Simulation summary

- VMgO3 (Cmcm): PET-OMat corrected by r²SCAN, by classical dynamics mean CLTE, 300 K to 1200 K (MD, DFT-corrected potential) 5.6 ppm/°C